Computed values

When Pb₄SSe₃(010) surface (C2/m) (4.3 Å slab) is calculated with SCAN, the IP is 4.95 eV.